First-principles data

formula & space group & functional & volume [A^3/atom] \\
\hline
Ba2SrZr2PbO9 & P-3m1 & DFT (r2SCAN) & 15.0 \\
ordered CoPSe$_{0.75}$S$_{0.25}$ & R3 & DFT (r2SCAN) & 14.2 \\